DFT results

We ran ωB97M-V/C-PCM//B3LYP-D4 on aqueous-phase Ge–H scission of GeF3-H by HF (extra explicit waters: 3, etchant: 1 M, mechanism: associative, path: alternative to the lowest found) (remark: this method missed its lab check; rough, as a constrained structure stands in for a saddle; ωB97M-V's barriers for Ge and SiGe are far above those from measured etch rates) and found that its largest free energy barrier at 25 °C measured from the reactants or any preceding minimum is 88.3 kJ mol⁻¹.
We ran PBE0-D3(BJ)/SMD//B3LYP-D4 on the aqueous Zr(OH)3-OZr(OH)3 + HBr reaction (Zr–O cleavage, ZrO2 cluster model) (pathway with the new ligand coordinating to the metal first, 3 additional explicit waters, preformed etchant complex at 1 mol/L) (remark: this method missed its lab check; the metal has fewer neighbors than in many solids, so may react far more easily than its film; the metal may hold too few waters; ωB97M-V's barriers on metals are below measured ones; forms with a further bridge, which can be much lower, were left out) and found that its largest free energy barrier at 25 °C measured from the reactants or any preceding minimum is 44.1 kJ mol⁻¹ and its common logarithm of the transition-state theory (TST) rate per bond per second with 1 molar pre-associated etchant at 25 °C is 5.1.
When the aqueous cleavage of the Si-Si bond of SiH(OH)2-SiH3 (a cluster model of silicon) by HF (3 further explicit waters, etchant at 1 mol/L, associative path) is calculated with r2SCAN-D4/SMD//B3LYP-D4 (remark: this method missed its lab check), the largest free energy barrier at 25 °C measured from the reactants or any preceding minimum is 64.4 kJ mol⁻¹ and the log10 of the Eyring rate constant per bond (s⁻¹) at 25 °C and 1 M etchant is 1.5.
When Si–C bond cleavage by H3PO4 in the low-k organosilicate cluster model Si(OSiH3)3-CH3 in aqueous solution (3 more waters included explicitly, 1 mol dm⁻³ etchant, proceeds directly with no adduct) is calculated with ωB97M-V/C-PCM//B3LYP-D4 (remark: this method missed its lab check), the largest free energy barrier at 25 °C measured from the reactants or any preceding minimum is 193.4 kJ mol⁻¹ and the log10 of the Eyring rate constant per bond (s⁻¹) at 25 °C and 1 M etchant is -21.1.